{"compound": "monoclinic TiSnSe4", "space_group": "C2/m", "system": "freestanding sheet, 1 monolayer", "method": "HSE06+D3(BJ)", "density of states within about 0.2 eV of the Fermi level [states/eV per atom]": 0.161}
{"compound": "orthorhombic Sc3Se2S(001) surface", "space_group": "Immm", "system": "5.7 Å thick", "method": "r²SCAN+SOC", "density of states within about 0.2 eV of the Fermi level [states/eV per atom]": 0.518}